We ran r²SCAN+rVV10 shifted to the HSE06 gap on KSnBr3 (potassium tin tribromide) [Cmcm] and found that its direct absorption edge (α = 1 μm⁻¹) is 2.94 eV, its calculated blueshift of the absorption onset from the bandgap is 0.21 eV, its direct absorption edge (α = 10 μm⁻¹) is 3.23 eV, its α_dir(589 nm) is 0.00 per μm and its ideal solar cell efficiency η (thickness L = 0.5 μm, direct absorption) is 4.9 %.

We ran r²SCAN on the 237Np Mössbauer effect in KAg2NpCl8 [P-1] and found that its Np Mössbauer shift δ (w.r.t. NpAl2) is -5 mm/s.